{"formula": "tetragonal Co3Pt2Cu3", "sg": "P4mm", "xc": "DFT-r2SCAN", "ρ_calc [g/cm^3]": 12.66, "decomposition energy (negative if stable) [meV atom⁻¹]": 62, "cohesive energy per atom [eV atom⁻¹]": 4.73, "electronic density of states at the Fermi level N(E_F) [per eV per atom]": 0.56}
{"formula": "Li3NbO3", "sg": "R3", "case": "no spin", "xc": "DFT-r2SCAN", "ρ_calc [g/cm^3]": 4.13, "cohesive energy per atom [eV atom⁻¹]": 5.01, "electronic density of states at the Fermi level N(E_F) [per eV per atom]": 0.555}
{"formula": "cubic NaLi2Cu3Ir2O12", "sg": "Pn-3", "xc": "r²SCAN+U", "ρ_calc [g/cm^3]": 6.74, "decomposition energy (negative if stable) [meV atom⁻¹]": 16}
{"formula": "triclinic ZrTiO3", "sg": "P-1", "xc": "r²SCAN+U", "ρ_calc [g/cm^3]": 5.08, "decomposition energy (negative if stable) [meV atom⁻¹]": 104}
{"formula": "Ga2GeSb", "sg": "Cm", "xc": "r²SCAN+rVV10", "ρ_calc [g/cm^3]": 5.60, "decomposition energy (negative if stable) [meV atom⁻¹]": 35, "cohesive energy per atom [eV atom⁻¹]": 3.30, "electronic density of states at the Fermi level N(E_F) [per eV per atom]": 0.09}
{"formula": "orthorhombic Mn13Pd7As", "sg": "Imm2", "xc": "DFT-r2SCAN", "ρ_calc [g/cm^3]": 8.18, "cohesive energy per atom [eV atom⁻¹]": 3.87, "electronic density of states at the Fermi level N(E_F) [per eV per atom]": 0.56}
{"formula": "ZnMoO4", "sg": "P2/c", "xc": "DFT-r2SCAN", "ρ_calc [g/cm^3]": 5.72, "decomposition energy (negative if stable) [meV atom⁻¹]": -26, "cohesive energy per atom [eV atom⁻¹]": 5.06, "experiment": "ZnMoO4 (P-1): density 4.34 g/cm³"}
{"formula": "orthorhombic Ag3VO4 (silver orthovanadate)", "sg": "Pmn21", "xc": "DFT-r2SCAN", "ρ_calc [g/cm^3]": 6.07, "decomposition energy (negative if stable) [meV atom⁻¹]": 35}
{"formula": "tetragonal BaCo4N2", "sg": "I41/amd", "xc": "DFT-r2SCAN", "ρ_calc [g/cm^3]": 6.82, "decomposition energy (negative if stable) [meV atom⁻¹]": 270, "cohesive energy per atom [eV atom⁻¹]": 4.38, "electronic density of states at the Fermi level N(E_F) [per eV per atom]": 0.47}
{"formula": "monoclinic InTaF8", "sg": "P21/c", "xc": "r²SCAN+rVV10", "ρ_calc [g/cm^3]": 4.74, "decomposition energy (negative if stable) [meV atom⁻¹]": 17, "cohesive energy per atom [eV atom⁻¹]": 5.02}
{"formula": "orthorhombic InVI3", "sg": "Pnma", "xc": "r²SCAN+U+rVV10", "ρ_calc [g/cm^3]": 5.37, "decomposition energy (negative if stable) [meV atom⁻¹]": 82}
{"formula": "tetragonal Ta2O5 (ditantalum pentoxide)", "sg": "I41/amd", "xc": "DFT-r2SCAN", "ρ_calc [g/cm^3]": 7.60, "cohesive energy per atom [eV atom⁻¹]": 7.39, "experiment": "Ta2O5 (orthorhombic): density 8.27 g/cm³; Ta2O5 (phase not stated): cohesive energy 7.16 eV per atom (atomization enthalpy at 298 K, from measured heats, thermochemical cycle)"}
{"formula": "hematite (diiron trioxide)", "xc": "r²SCAN+U", "ρ_calc [g/cm^3]": 5.23, "experiment": "density 5.1 g/cm³ (293 K)"}
{"formula": "monoclinic AlTi3N5", "sg": "Cm", "xc": "DFT-r2SCAN", "ρ_calc [g/cm^3]": 4.19, "cohesive energy per atom [eV atom⁻¹]": 6.18}
{"formula": "orthorhombic CaTiRhAgBi3", "sg": "Pmm2", "xc": "DFT-r2SCAN", "ρ_calc [g/cm^3]": 9.03, "decomposition energy (negative if stable) [meV atom⁻¹]": 61, "cohesive energy per atom [eV atom⁻¹]": 3.61, "electronic density of states at the Fermi level N(E_F) [per eV per atom]": 0.23}
{"formula": "trigonal NiBTe3", "sg": "P-31c", "xc": "r²SCAN+rVV10", "ρ_calc [g/cm^3]": 6.91, "decomposition energy (negative if stable) [meV atom⁻¹]": 70, "cohesive energy per atom [eV atom⁻¹]": 3.82, "electronic density of states at the Fermi level N(E_F) [per eV per atom]": 0.29}